Calculations on a neutral Sn-site vacancy (V_{Sn}) in Cd3Sn3WO12 (R3) (38-site supercell) with BEEF-vdW yield a M_tot per cell of 4 Bohr magnetons and a max. atomic spin moment m_s of 0.584 Bohr magnetons.
Calculations on a neutral Sb vacancy (3-fold site) in Sb3O4Cl (P2/c) (32-atom cell) with HLE17 yield a M_tot per cell of 1 Bohr magnetons and a max. atomic spin moment m_s of 0.246 Bohr magnetons.
Calculations on a Sn atom occupying a P lattice site (Sn_{P}) (site 1 of 4) in ordered GaP0.5As0.5 (Pm) (1 out of 8) with rev-vdW-DF2 (remark: doubtful) yield a M_tot per cell of 0.012 Bohr magnetons and a max. atomic spin moment m_s of 0.003 Bohr magnetons.
Calculations on a neutral P-site vacancy (V_{P}) in K2CuP (Cmcm) (32-site supercell) with BLYP+D3(BJ) (remark: doubtful) yield a M_tot per cell of 0.072 Bohr magnetons and a max. atomic spin moment m_s of 0.007 Bohr magnetons.
With DFT (r2SCAN), we obtain for a Sb atom occupying a Se lattice site (Sb_{Se}) in a sheet of chromium selenide bromide (1 out of 12) a M_tot per cell of 37 Bohr magnetons and a max. atomic spin moment m_s of 3.219 Bohr magnetons.
Calculations on a Se atom occupying a Cl lattice site (Se_{Cl}) (site 1 of 2) in CsK2InCl6 (R3) (1 out of 18) with DFT (PBEsol) yield a M_tot per cell of 1 Bohr magnetons and a max. atomic spin moment m_s of 0.626 Bohr magnetons.
With r2SCAN+rVV10, we obtain for a Zn atom occupying a Hg lattice site (Zn_{Hg}) in HgCrF6 (R-3) (1 out of 4) a M_tot per cell of 8 Bohr magnetons and a max. atomic spin moment m_s of 1.721 Bohr magnetons.
With DFT (PBEsol), we obtain for a neutral O-site vacancy (V_{O}) in BaFeTeO6 (P312) (27-site supercell) a M_tot per cell of 8 Bohr magnetons and a max. atomic spin moment m_s of 2.655 Bohr magnetons.
With M05-2X, we obtain for a Re atom occupying an In lattice site (Re_{In}) in wurtzite indium nitride (1 out of 24) (remark: doubtful) a M_tot per cell of 2 Bohr magnetons.
Calculations on a Ti atom occupying a Bi lattice site (Ti_{Bi}) (site 1 of 2) in Sr2Bi2O7 (Imma) (1 out of 8) with AM05 yield a M_tot per cell of 1 Bohr magnetons and a max. atomic spin moment m_s of 0.625 Bohr magnetons.
With DFT (LDA), we obtain for a Se atom occupying a Cl lattice site (Se_{Cl}) in CrFCl2 (Immm) (1 out of 16) a M_tot per cell of 1 Bohr magnetons and a max. atomic spin moment m_s of 2.983 Bohr magnetons.
Calculations on a Fe atom occupying a Pt lattice site (Fe_{Pt}) in 1T-platinum disulfide (1 out of 9) with TM (remark: doubtful: the moment doesn't fit the electron count, so bands are partly filled on this k-mesh) yield a M_tot per cell of 1.382 Bohr magnetons and a max. atomic spin moment m_s of 1.140 Bohr magnetons.